| Compound | Symmetry | Case | Functional | Remark | Activation energy for oxygen migration by the vacancy mechanism along the most favourable path, from a machine-learned interatomic potential [eV] |
|---|---|---|---|---|---|
| orthorhombic Li2 O3 Si1 | Cmc21 | ion: O, by: vacancy, directions: 1 | a learned potential (on structures that it relaxed and DFT didn't) | - | 1.97 |
| cubic Hg2 Nb2 O7 | Fd-3m | ion: O, by: vacancy, directions: 1 | a learned potential (on structures that it relaxed and DFT didn't) | here with no correction for the supercell's size | 0.18 |
| monoclinic Bi1 Na1 Ni1 O6 Te1 | Pc | ion: O, by: vacancy, directions: 1 | a learned potential (on structures that it relaxed and DFT didn't) | - | 1.65 |
| Mg2NiO3 | Immm | ion: O, by: vacancy, directions: 1 | a learned potential (on structures that it relaxed and DFT didn't) | - | 2.28 |